First-principles data

amorphous In-Zn oxide (In:Zn = 5:1), O atom (of a hydroxyl; neighbours Zn at 2.06 Å (which has 4 O), In at 2.23 Å (6 O), In at 2.28 Å (5 O); H at 0.982 Å; 0.98 Å from the defect) at interstitial H (charge +1; as a hydroxyl; nearest metals In at 2.4 Å, Zn at 2.5 Å, In at 2.6 Å, Zn at 2.9 Å and In at 3.2 Å), 1 eV broadening, energy scale calibrated to ZnO's measured peak by r2SCAN with half a core hole (remark: not checked against measurements; a learned potential made the glass) => X-ray absorption cross-section σ at O K-edge peak 1 of 2 1.16 Mb, σ_peak (O K-edge, 2nd of 2 peaks) 0.59 Mb
non-crystalline In-Ga oxide of metal composition In:Ga = 3:1, O atom (neighbours Ga at 1.98 Å (which has 4 O), Ga at 2.08 Å (5 O), In at 2.24 Å (5 O), In at 2.29 Å (5 O); 2.19 Å from the defect) at an O vacancy (charge +2; the missing O was bonded to 2 In and 1 Ga; nearest metals In at 2.3 Å, Ga at 2.3 Å, In at 2.4 Å, Ga at 3.2 Å and In at 3.4 Å), broadening width 1 eV, energies corrected to reproduce the experimental peak in ZnO by r2SCAN with a full core hole (remark: not checked against measurements; a learned potential made the glass; includes a lasting rearrangement of the glass) => X-ray absorption cross-section σ at O K-edge peak 1 of 3 1.10 Mb, σ_peak (O K-edge, 2nd of 3 peaks) 0.78 Mb, peak absorption cross section σ_peak at the oxygen K edge (3rd peak out of 3) 0.71 Mb
amorphous In-Ga oxide (In:Ga = 1:2), O atom (neighbours Ga at 1.86 Å (which has 4 O), Ga at 1.95 Å (5 O), In at 2.13 Å (6 O)), defect-free, quenched sample 3, 1 eV broadening, energy scale calibrated to ZnO's measured peak by r2SCAN with half a core hole (remark: not checked against measurements; a learned potential made the glass) => X-ray absorption cross-section σ at O K-edge peak 1 of 4 1.02 Mb, σ_peak (O K-edge, 2nd of 4 peaks) 0.74 Mb, peak absorption cross section σ_peak at the oxygen K edge (3rd peak out of 4) 0.95 Mb, σ_abs at the 4th of 4 O K-edge maxima 0.55 Mb
amorphous InGaZnO4 of low density (5.24 g/cm³), O atom (neighbours Zn at 1.86 Å (which has 3 O), Zn at 1.89 Å (4 O), In at 2.05 Å (5 O)), defect-free, quenched sample 8, 1 eV broadening, energy scale calibrated to ZnO's measured peak by r2SCAN with a full core hole (remark: not checked against measurements; a learned potential made the glass) => X-ray absorption cross-section σ at O K-edge peak 1 of 5 0.86 Mb, σ_peak (O K-edge, 2nd of 5 peaks) 0.86 Mb, peak absorption cross section σ_peak at the oxygen K edge (3rd peak out of 5) 0.84 Mb, σ_abs at the 4th of 5 O K-edge maxima 0.45 Mb, σ_abs at the 5th of 5 O K-edge maxima 0.45 Mb
amorphous In-Ga-Zn oxide (In:Ga:Zn = 2:1:3), O atom (of a hydroxyl; neighbours In at 2.12 Å (which has 5 O), Zn at 2.24 Å (5 O), In at 2.28 Å (6 O); H at 1.009 Å; 1.01 Å from the defect) at interstitial H (charge +1; as a hydroxyl; nearest metals Zn at 2.5 Å, In at 2.7 Å, In at 2.7 Å, In at 2.7 Å and Zn at 2.9 Å), 1 eV broadening, energy scale calibrated to ZnO's measured peak by LAK with a full core hole on r2SCAN geometries (remark: not checked against measurements; a learned potential made the glass; includes a lasting rearrangement of the glass) => X-ray absorption cross-section σ at O K-edge peak 1 of 2 0.84 Mb, σ_peak (O K-edge, 2nd of 2 peaks) 1.47 Mb
a-In–Ga–Zn–O with cation ratio In:Ga:Zn = 10:1:1, O atom (neighbours In at 2.14 Å (which has 5 O), In at 2.15 Å (5 O), In at 2.17 Å (7 O), In at 2.18 Å (6 O)), quenched sample #6, defects: none, rearranged to lower energy, broadening: 1 eV, energy calibration: measured ZnO peak by r2SCAN with a full core hole (remark: not checked against measurements; a learned potential made the glass) => X-ray absorption cross-section σ at O K-edge peak 1 of 2 1.37 Mb, σ_peak (O K-edge, 2nd of 2 peaks) 0.72 Mb
a-In–Ga–Zn–O with cation ratio In:Ga:Zn = 3:1:1, O atom (neighbours In at 1.99 Å (which has 4 O), In at 2.12 Å (5 O), In at 2.13 Å (6 O)), no defects, quench #6, broadening = 1 eV, energy calibrated to expt. ZnO peak by r2SCAN with a full core hole (remark: not checked against measurements; a learned potential made the glass) => X-ray absorption cross-section σ at O K-edge peak 1 of 3 0.95 Mb, σ_peak (O K-edge, 2nd of 3 peaks) 0.81 Mb, peak absorption cross section σ_peak at the oxygen K edge (3rd peak out of 3) 0.46 Mb
amorphous In-Zn oxide (In:Zn = 1:5), O atom (neighbours Zn at 1.97 Å (which has 4 O), Zn at 1.99 Å (4 O), Zn at 2.01 Å (4 O), Zn at 2.03 Å (4 O)), defect-free, quenched sample 3, 1 eV broadening, energy scale calibrated to ZnO's measured peak by r2SCAN with half a core hole (remark: not checked against measurements; a learned potential made the glass) => X-ray absorption cross-section σ at O K-edge peak 1 of 2 0.81 Mb, σ_peak (O K-edge, 2nd of 2 peaks) 1.75 Mb